crystal & symmetry & case & theory & result \\
\hline
HfCrCSi & R3m, no. 160 & at 6 GPa & PW91 & density of electronic states g(E) within roughly 0.2 eV on either side of the Fermi level 0.528 states/eV per atom; average band velocity magnitude at EF 2.346 10⁵ m/s \\
Co5Cu & P-62m & +3.6% uniaxial strain along [1-100], other dimensions held & LDA & density of electronic states g(E) within roughly 0.2 eV on either side of the Fermi level 0.858 states/eV per atom; spin polarization P close to the Fermi level -61.46 %; largest local spin magnetic moment μ_spin 1.567 μB \\